non-crystalline HfO2 with 6.7 surface OH groups per square nanometer, 2,2,6,6-tetramethyl-3,5-heptanedione (enol) adsorbed, 2.39 nm² periodic slab model | optB88-vdW//r2SCAN+rVV10 (remark: not checked against measurements; one patch of a glass that a learned potential made) | adsorption energy of the intact molecule, negative when bound: -1.72 eV
hydroxylated m-ZrO2(-111) with 4.5 bridging OH/nm², H2 adsorbed on a full inhibitor layer of bis(dimethylamino)dimethylsilane (bound by SiMe2(NMe2)2 + H* → SiC4H12N* + C2H7N; 2.3 per nm²), 1.33 nm² periodic slab model | HSE06-D3(BJ)//r2SCAN+rVV10 (remark: r2SCAN+rVV10 missed its lab check on layers' densities and losses) | adsorption energy of the intact molecule, negative when bound: -0.14 eV
clean Cu(110), tetrakis(dimethylamido)hafnium adsorbed on a full inhibitor layer of butanethiol (bound by BuSH → C4H9S* + ½ H2; 5.6 per nm²), less one molecule per cell,, 1.08 nm² periodic slab model | r2SCAN+rVV10 (remark: not checked against measurements) | adsorption energy of the intact molecule, negative when bound: -0.80 eV
amorphous TiO2 with 4.1 OH per nm², tricarbonyl(trimethylenemethane)ruthenium adsorbed on a full inhibitor layer of butylphosphonic acid (bound by BuPO3H2 + OH* → PC4H10O3* + H2O; 3.4 per nm²), less one molecule per cell,, 1.46 nm² cell | optB88-vdW//r2SCAN+rVV10 (remark: not checked against measurements; a better pose may have been missed; one patch of a glass that a learned potential made; the reference layer relaxed to a lower form) | adsorption energy of the intact molecule, negative when bound: -0.70 eV